Calculated properties

crystal; space group; case; theory; remark; result
Hf2Si2O5N2 (amorphous); -; reaction Hf-O + HCl → Hf-Cl + H-O of one molecule with one Hf-O bond, at one 2.02 Å bond picked for a low transition state, with the attacked Hf bonded to 3 O and 2 N, and the leaving O to 1 Si and 1 Hf at an angle of 104° to the bond; rev-vdW-DF2 on r²SCAN+rVV10 geometries; "the same calculation in r2SCAN+rVV10 missed its lab check on reaction energies; a learned potential made the glass; the search is unsure in glasses with a metal; the attacked bond doesn't fully break"; energy of reaction from the separated gas molecule and glass, negative when energetically favored 0.17 eV
SiH3 adsorbate on Ni/Si-terminated NiSi(111) with a preadsorbed dmap density of 1.9 nm⁻²; -; 1.54 nm² cell, dmap: 1-dimethylamino-2-propoxide; rev-vdW-DF2; "this method missed its lab check on clean surfaces; the layer has a lower arrangement that the search missed"; E_f (vs. SiH4(g), H2(g)) -0.88 eV
amorphous gallium zinc oxide with an atomic Ga:Zn ratio of 1:1; -; "O atom (bonded to 3 Ga and 1 Zn; 3.32 Å from the defect) at interstitial H (charge +1; as a hydroxyl; nearest metals Ga at 2.4 Å, Zn at 2.6 Å, Ga at 2.7 Å, Zn at 2.9 Å and Ga at 3.1 Å)"; r²SCAN; "not checked against measurements; a learned potential made the glass; without the cell's charged background, about 0.2 eV higher per unit of positive charge; with the core hole its sign may differ"; "initial-state ΔBE(O 1s) vs. the O mean in the defect-free film 0.11 eV; initial-state oxygen 1s core-electron binding energy minus that of the same atom without the defect 0.03 eV"
InAl3As4; P-43m; hafnium-on-aluminum substitution, an ordered alloy; r²SCAN; -; "nearest-neighbour Hf–As distance, charge state 0 2.59 Å; hafnium displacement from the lattice site in the 0 charge state 0.01 Å"
TiSi2O6 (amorphous); -; one NO molecule, at one cell's bottleneck, in a ring of 3 Ti, 4 Si and 7 O atoms, centred 1.97 Å from the nearest atom of the undisturbed glass, closest contact N to O 2.40 Å; PBE0-D3(BJ) on r²SCAN+rVV10 geometries; "not checked against measurements; a learned potential made the glass; the search can miss sites where the gas takes an electron or reacts"; "gas permeation barrier, taken as the maximum insertion energy along the easiest path through the glass with respect to the free gas 0.71 eV; diffusion barrier (highest point on the lowest-barrier path through the glass, relative to the lowest-energy site) 1.06 eV"
breakdown of CH3NH2 already adsorbed on platinum (111) into CH3* and NH2*; -; -; r²SCAN+rVV10//rev-vdW-DF2; the same calculation in rev-vdW-DF2 missed its lab check; "forward activation barrier from the adsorbed reactant 2.34 eV; transition-state energy relative to the gas-phase reactant 0.70 eV"
luzonite Ga3AlAs4; P-43m; Zn on Ga's site, an ordered alloy; HSE; not checked against measurements; "highest stable charge state 0.00 e; lowest stable charge state -1 e"
(0001)-cut slab of B4 (wurtzite, P63mc) GaN with 7 cationic layers and vacuum on both sides; -; 2×2 cell, with 3 × (OH⁻ added on the positive face and H⁺ added on the negative face) per 35 Å² cell; one-shot HSE06 on r²SCAN+rVV10 orbitals and geometries; "this method missed its lab check; sensitive to the arrangement of H; the k-mesh can miss a band edge"; "E_vac − E_VBM(bulk) at the positive polar surface 5.74 eV; ionisation potential from the bulk valence band maximum at the negatively polarised face 4.78 eV"
diamond cubic Si; Fd-3m; S on Si's site next to Zn on Si's site, net spin 1 μB at charge +1 and 0 μB at charge 0; HISS; such barriers missed their lab check, and real ones can be far lower; "nonradiative electron capture barrier in the Marcus approximation, charge state +1 before capture 1.69 eV; classical hole-capture energy barrier from the crossing of the configuration-coordinate curves, initial charge 0 0.00 eV; Marcus activation energy for hole capture by the defect in charge state 0 0.00 eV"
SiH3N(CH3)2 adsorbed on Si-terminated C54-TiSi2(111) precovered with 3.9 (Cp) per nm²; -; 1.82 nm² cell; r²SCAN+rVV10//rev-vdW-DF2; "the same calculation in rev-vdW-DF2 missed its lab check on clean surfaces; it may split as it lands; the layer has a lower arrangement that the search missed"; adsorption energy E_ads (negative = bound) -0.43 eV
SnO2 (P42/mnm) with a substitutional iodine concentration of 1.1×10²¹ cm⁻³ (2.08% of the oxygen positions); -; periodic array of neutral dopants, at the undoped r2SCAN lattice, site symmetry m, no spin-orbit coupling; HSE06 on r²SCAN geometries; "this method missed its lab check; another form is close in energy, and other methods may prefer it; the Fermi level is uncertain"; "Fermi level relative to the valence band maximum 4.212 eV; increase in the optical absorption threshold energy 1.577 eV"
HfO2/SiO2 on Si0.75Ge0.25(001) strained to Si; -; "added Cl atom (bonded to 1 Si at 2.06 Å; 1.4 Å into the amorphous SiO2 from the Si0.75Ge0.25/SiO2 interface at the channel's lower face) at a Si dangling bond (backed by two Ge and one O) with added Cl (charge 0; 0.5 Å into the amorphous SiO2 from the Si0.75Ge0.25/SiO2 interface at the channel's lower face) in a stack"; HSE06 ΔSCF; "atoms' shifts narrowly missed their lab check; one small model of the interface; the alloy is an ordered stand-in"; Cl 2p3/2 BE referenced to the Si0.75Ge0.25 VBM (calibrated to a single experimental peak) 199.02 eV
wurtzite InN; P63mc; Si on In's site, charge +1; r²SCAN + T-matrix; "not checked against measurements; the defect's scattering is probably a little low; a charged defect's resonance can depend on the cell's size"; lowest resonance frequency of phonon scattering from scattering phase shifts, sharp and broad resonances alike 4.7 THz
gaseous GeFI; -; name: fluoroiodogermylene; binary-encounter-Bethe (BEB) theory on G0W0 levels//ωB97X-D3(BJ); not checked against measurements; "total electron-impact ionization cross section Q_ion(70 eV) 9.82 Å²; total electron-impact ionization cross section Q_ion(100 eV) 9.23 Å²; total electron-impact ionization cross section Q_ion(200 eV) 7.04 Å²; total electron-impact ionization cross section Q_ion(500 eV) 4.04 Å²; total electron-impact ionization cross section Q_ion(1000 eV) 2.43 Å²"
monoclinic ZrO2; P21/c; C on O's site next to Ti on Zr's site, in its lowest form at each charge; HSE; not checked against measurements; "lowest principal value of the defect elastic dipole, q = +2, Fermi energy at the valence-band maximum (expansion positive) -7.1 eV; middle eigenvalue of the elastic dipole tensor, charge state +2, EF at the valence band maximum (positive for lattice expansion) -5.6 eV; most positive principal value of the elastic dipole tensor for charge state +2, Fermi level pinned at the VBM (positive for an expansive defect) 2.4 eV"
thermal Ru ALD (Ru(dmpd)2 + HCOOH) on Ru(10-15); -; doses: 10 Pa for 2 s then 100 Pa for 10 s, with 5 s purges, dmpd: 2,4-dimethylpentadienyl; a mean-field microkinetic model on RPBE//rev-vdW-DF2 (worse than guessing on published processes); "this model missed its lab check; every site acts as a step edge in the model; the precursor already loosens a ligand as it lands; the model has no sink for the precursor's carbon, so any that stays limits growth; no sign that the precursor is stable"; T_max of the ALD window (temperature scan from 50 to 400 °C) 400 °C
Ag at the Σ11 (332)[1-10] symmetric tilt grain boundary in bcc Mo; -; substituting for Mo, 1.07 solute atoms per nm²; r²SCAN + Landauer transport; "this method missed its lab check on pure metals' clean boundaries; may not be converged"; "increase in resistance-area product over the clean boundary -0.055 fΩ m²; area-specific resistance 0.860 fΩ m²; electron reflection coefficient R (mean) 50.9 %; conductance per area from the Landauer formula 0.5917 ×10¹⁵ S/m²"
amorphous indium zinc oxide with an atomic In:Zn ratio of 1:5; -; "O atom (of a hydroxyl; neighbours Zn at 1.94 Å (which has 4 O), Zn at 1.97 Å (4 O), Zn at 2.40 Å (4 O); H at 1.014 Å; 1.01 Å from the defect) at interstitial H (charge +1; as a hydroxyl; nearest metals Zn at 2.3 Å, Zn at 2.4 Å, Zn at 2.5 Å, Zn at 2.6 Å and Zn at 3.1 Å)"; HSE06 on r²SCAN geometries; "such values missed their lab check; a learned potential made the glass; the sign means little, as η is near 1"; "C_Q(¹⁷O) 3.70 MHz; quadrupolar asymmetry parameter ηQ 0.87"
Mo(C6H6)(CO)2 + CH3CH2I → Mo(C2H5)(C6H6)I(CO)2 (gas phase, oxidative addition); -; -; PBE0-D3(BJ)//ωB97X-D3(BJ); "the same calculation in ωB97M-V missed its lab check on transition metals' reaction enthalpies; the path may end in a higher isomer of the product"; enthalpy of reaction at 298 K -138.8 kJ/mol
a single Cl adatom on Re(0001); -; -; GGA-PBEsol; not checked against measurements; E_ads (vs. isolated atom, negative = bound) -4.240 eV
SiH3SiH2 adsorbate on RuSi(110) in the CsCl structure, terminated by both Ru and Si, carrying 12.3 preadsorbed O per nm²; -; 0.97 nm² cell; rev-vdW-DF2; "the surface itself rearranges; the layer rearranges into a lower form than its reference; the search may have missed a lower arrangement of the layer; may include a further rebuilding of the surface"; "adsorbate net charge from Bader charge analysis 0.17 e; adsorbate-induced work function change -0.29 eV; highest harmonic vibrational frequency of the adsorbate 2173 cm-1"
activated complex of the bimolecular gas-phase abstraction in which SiCl(CH3)3 and CF3 react to form SiCl(CH2)(CH3)2 and CHF3; -; doublet path; ωB97X-D3(BJ); -; "abs(ν_imag) 1825 cm-1; net Hirshfeld charge on the first reactant moiety 0.04 e; total spin population on the atoms of the first reactant 0.51"
formerly bare Cu2O(111) after exchanging 4.8 O per nm² for Cl at 2 Cl per O; -; 1.24 nm² cell; HSE06//r²SCAN+rVV10; a rebuilt layer, which a real surface needn't reach; "E_HOMO of the slab's top half (vs. vacuum level) -6.73 eV; LUMO level of the upper half of the slab relative to vacuum -4.23 eV"
SiCl4 adsorbate on delta-Ni2Si(100) indexed with b < a < c, Ni termination, precovered with PF3 at 2.9 nm⁻²; -; 1.05 nm² cell; rev-vdW-DF2; this method missed its lab check on clean surfaces; "adsorption energy E_ads (negative = bound) -0.69 eV; ΔE_ads relative to the clean surface (positive = weaker adsorption) 0.26 eV"